MACE-MPA-0 (machine-learned potential) run on Ru₄Pt₂NiAl₇ (space group P4mm, No. 99) finished: elastic constant C44 = 99.31 GPa, polycrystalline Poisson's ratio ν (Hill average) = 0.295, longitudinal wave velocity of the polycrystalline aggregate = 5.952 km/s, transverse sound velocity v_t of the polycrystalline aggregate = 3.211 km/s, Debye temperature (elastic) = 446.9 K
MACE-MPA-0+D3(BJ) (machine-learned potential) run on Sc₅GaN₆ (space group P3m1, No. 156), in the unit cell of In₅GaN₆ finished: elastic constant C44 = 45.74 GPa, polycrystalline Poisson's ratio ν (Hill average) = 0.274, longitudinal wave velocity of the polycrystalline aggregate = 6.555 km/s, transverse sound velocity v_t of the polycrystalline aggregate = 3.656 km/s, Debye temperature (elastic) = 490.3 K